DFT results

formula, symmetry, system, functional, remark, result
nickel monosilicide, Pnma, "random distribution of interstitial carbon, 12.0 defects per 100 lattice sites, starting position selected by DFT screening", DFT (PBEsol), "the interstitials may not be on their most stable site; a cell changed shape, which a film might not allow; not fully relaxed", typical C–C NN distance 3.50 angstrom; typical separation of C from its nearest Ni neighbour 1.94 angstrom; typical separation of C from its nearest Si neighbour 1.85 angstrom; typical Ni–Ni NN distance 2.59 angstrom; typical separation of Ni from its nearest Si neighbour 2.27 angstrom; typical Si–Si NN distance 2.63 angstrom
titanium disilicide, Fddd, "random distribution of interstitial carbon, 11.9 for every 100 atomic sites of the perfect crystal", DFT (PBEsol), "a cell changed shape, which a film might not allow", typical C–C NN distance 3.26 angstrom; typical separation of C from its nearest Ti neighbour 2.38 angstrom; typical separation of C from its nearest Si neighbour 1.87 angstrom; typical Ti–Ti NN distance 3.12 angstrom; typical separation of Ti from its nearest Si neighbour 2.53 angstrom; typical Si–Si NN distance 2.47 angstrom